Crystal, Case, Method, Remark, Result
(3-aminopropyl)triethoxysilane adsorbed on bare RuO2(110), "coverage 0.85 per nm², intact", r2SCAN+rVV10, "the slab's magnetism is unchecked; the slab's magnetism is probably much exaggerated; at best metastable, as a reacted form is lower in r2SCAN+rVV10", largest adsorption-induced change in C-O bond length 0.048 Å; largest adsorption-induced change in C-N bond length 0.024 Å
Co(CO)3(NO) adsorbed on bare W(110), "coverage 0.88 per nm², intact", r2SCAN+rVV10, -, largest adsorption-induced change in C-O bond length 0.126 Å